Calculated properties

r2SCAN-D4//ωB97X-D3(BJ) predicts that gaseous Al(iPr)Cl2 (name: dichloro(isopropyl)aluminium) has an adiabatic ionisation potential (AIP) of 8.69 eV.
PBE0-D3(BJ)//ωB97X-D3(BJ) gives gaseous ZnEt(iBu) (name: ethyl(isobutyl)zinc) (remark: not checked against measurements) an adiabatic ionisation potential (AIP) of 7.79 eV.
ωB97M-V//ωB97X-D3(BJ) gives gaseous CH3CHCHCH2 (remark: not checked against measurements) an adiabatic ionisation potential (AIP) of 7.32 eV.
ωB97M-V//ωB97X-D3(BJ) predicts that gaseous GaCl2(NH2) (name: amidodichlorogallium) (remark: not checked against measurements) has an adiabatic ionisation potential (AIP) of 9.81 eV, an adiabatic electron affinity of 1.14 eV and a negative-ion vertical detachment energy of 2.68 eV.
ωB97M-V//ωB97X-D3(BJ) gives gaseous GeMe2(OtBu) (name: (tert-butoxo)dimethylgermanium) (remark: not checked against measurements) an adiabatic ionisation potential (AIP) of 6.09 eV.
r2SCAN-D4//ωB97X-D3(BJ) gives gaseous FeOF (name: fluorooxoiron) (remark: not checked against measurements; the double hybrid and the other functionals disagree; a ground state's spin is unsure) an adiabatic ionisation potential (AIP) of 10.33 eV.
CCSD(T)//ωB97X-D3(BJ) gives gaseous SeCl(OiPr) (name: chloro(isopropoxo)selenium) (remark: not checked against measurements; the ion is at best metastable) an adiabatic ionisation potential (AIP) of 8.49 eV.
PBE0-D3(BJ)//ωB97X-D3(BJ) predicts that gaseous GaCl2Br (name: bromodichlorogallium) (remark: not checked against measurements) has an adiabatic ionisation potential (AIP) of 10.68 eV, a vertical electron affinity (VEA) of 0.66 eV, an adiabatic electron affinity of 1.98 eV and a negative-ion vertical detachment energy of 3.20 eV.
r2SCAN-D4//ωB97X-D3(BJ) predicts that gaseous IrMeCl (name: chloro(methyl)iridium) (remark: not checked against measurements; a ground state's spin is unsure) has an adiabatic ionisation potential (AIP) of 8.42 eV, a vertical electron affinity (VEA) of 1.67 eV and a vertical electron detachment energy of the rearranged anion of 2.63 eV.
r2SCAN-D4//ωB97X-D3(BJ) gives gaseous Hf(MeCp) (name: (methylcyclopentadienyl)hafnium) (remark: not checked against measurements; a ground state's spin is unsure) an adiabatic ionisation potential (AIP) of 5.78 eV.
r2SCAN-D4//ωB97X-D3(BJ) gives gaseous Ru(NMe2) (name: (dimethylamido)ruthenium) (remark: not checked against measurements; a ground state's spin is unsure) an adiabatic ionisation potential (AIP) of 6.67 eV.
CCSD(T)//ωB97X-D3(BJ) gives gaseous PtO3 (name: platinum trioxide) an adiabatic ionisation potential (AIP) of 11.12 eV.
PBE0-D3(BJ)//ωB97X-D3(BJ) predicts that gaseous Si(GeH3)F3 (name: trifluoro(germyl)silane) (remark: not checked against measurements) has an adiabatic ionisation potential (AIP) of 10.27 eV, an adiabatic electron affinity of 0.19 eV and a negative-ion vertical detachment energy of 1.76 eV.
ωB97M-V//ωB97X-D3(BJ) gives gaseous CoCl2(AsH3) (name: (arsine)dichlorocobalt) (remark: not checked against measurements; a ground state's spin is unsure) an adiabatic ionisation potential (AIP) of 9.35 eV.
B2GP-PLYP-D3(BJ)//ωB97X-D3(BJ) gives gaseous TeS2 (name: tellurium disulfide) (remark: not checked against measurements) an AIE (cation rearranges) of 8.45 eV, a vertical electron affinity (VEA) of 2.37 eV and a negative-ion vertical detachment energy of 2.87 eV.
r2SCAN-D4//ωB97X-D3(BJ) gives gaseous MoCp2Cl (name: chlorobis(cyclopentadienyl)molybdenum) (remark: not checked against measurements; a ground state's spin is unsure) an adiabatic ionisation potential (AIP) of 6.22 eV.